Computed values

With transition-state theory on r2SCAN+rVV10, we obtain for the reaction SnH3* → SnH* + H2(g) (elimination from an adsorbed fragment; the group's H leaves with one of its own H atoms) at two bonded surface atoms (Si-SnH3 and Si-H) on H-terminated Si(110) except at the reaction site (1.25 nm² cell) (remark: not checked against measurements; a higher saddle may lie on the way; the surface rearranged as it relaxed) a log₁₀ of the first-order rate constant for barrier crossing at 400 °C, in s⁻¹ of 3.6, a log₁₀ of the first-order rate constant for barrier crossing at 600 °C, in s⁻¹ of 5.9, a log₁₀ of the first-order rate constant for barrier crossing at 800 °C, in s⁻¹ of 7.3 and a log₁₀ of the first-order rate constant for barrier crossing at 1000 °C, in s⁻¹ of 8.3.